According to r²SCAN, orthorhombic CaCu₂GaAl [Imm2] has an intraband plasma frequency of 6.61 eV, a root mean square (RMS) electron velocity on the Fermi surface of 8.09 ×10⁵ m/s, a ρ0 × λ of 9.43 ×10⁻¹⁶ Ω m², a lowest Drude plasma frequency of 5.99 eV, a maximum plasma frequency of 7.27 eV and a resistivity × MFP along the best axis of 8.04 ×10⁻¹⁶ Ω m².